KCuHfTeSe2 (space group C2/m) by DFT-r2SCAN -> E_form -1.2 eV per atom
Fe2(SO4)3 (space group R-3) by DFT-r2SCAN -> E_form -1.5 eV per atom; vs experimental value: formation enthalpy -2580.3 kJ/mol (hexagonal, 298 K)
Al4CuRb2Si2 (space group I4/mmm, No. 139) by r²SCAN+rVV10 -> E_form -0.1 eV per atom
LiCa3YMg3SeS7 (space group R3m) by DFT-r2SCAN -> E_form -2.0 eV per atom
Rh4TiSc3SbTe3 (space group P-43m, No. 215) by r²SCAN+rVV10 -> E_form -1.1 eV per atom
MoMn4N5 (space group I4/m, No. 87) by DFT-r2SCAN -> E_form -0.5 eV per atom
TaY3O7 (space group Cmcm, No. 63) by DFT-r2SCAN -> E_form -3.7 eV per atom
CsLiCa2Re2O10 (space group P4/nmm) by DFT-r2SCAN -> E_form -2.3 eV per atom
HfMgGe3O9 (space group R-3, No. 148) by DFT-r2SCAN -> E_form -2.4 eV per atom
Y2TeO6 (space group P2_12_12_1, No. 19) by DFT-HSE06 -> E_form -2.6 eV per atom
Au6Ga2Al (space group P-62m), no spin by DFT-r2SCAN -> E_form -0.1 eV per atom
Al2Pt3Ti2Ge2 (space group P3m1, No. 156) by DFT-r2SCAN -> E_form -0.9 eV per atom